[r²SCAN] MgY5La6 (Immm, no. 71): d ln μ/d ln V of the magnetic moment μ = 1.24, bulk modulus −V(∂P/∂V) = 30.8 GPa